Computed values

crystal	symmetry	case	method	remark	result
ordered Hf₀.₅Zr₀.₅O₂	P-1	Ca substitutional on Hf, chemically ordered alloy	r2SCAN	this charge state isn't settled	distance from the Ca atom to its nearest neighbour, O (charge +1) 2.22 Å; displacement of the Ca atom from the lattice site (charge +1) 0.27 Å
alpha-Ga₂O₃	-	Ca substitutional on Ga	DD-RSH-CAM	-	distance from the Ca atom to its nearest neighbour, O (charge +2) 2.17 Å; displacement of the Ca atom from the lattice site (charge +2) 0.17 Å; distance from the Ca atom to its nearest neighbour, O (charge +1) 2.13 Å; displacement of the Ca atom from the lattice site (charge +1) 0.16 Å; distance from the Ca atom to its nearest neighbour, O (charge -1) 2.13 Å; displacement of the Ca atom from the lattice site (charge -1) 0.17 Å